Calculated properties

formula & theory & Hill-averaged shear modulus G$_H$ [GPa] & Young's modulus (Voigt–Reuss–Hill average) [GPa] & C$_{11}$ [GPa] & C$_{12}$ [GPa] & C$_{44}$ [GPa] & lab value \\
\hline
NaCl-type LiH & GGA-PBEsol & 45.66 & 97.53 & 92.23 & 10.31 & 49.10 & shear modulus 36.5 GPa (polycrystal, 298 K, 7Li isotope, Voigt average of single-crystal constants, ultrasound), Young's modulus 79.3 GPa (polycrystal, 298 K, 7Li isotope, Voigt average of single-crystal constants, ultrasound), C11 66.33 GPa (single crystal, 298 K, natural Li isotopes, adiabatic), C12 14.93 GPa (single crystal, 298 K, 7Li isotope, adiabatic), C44 46.37 GPa (single crystal, 298 K, 7Li isotope, adiabatic) \\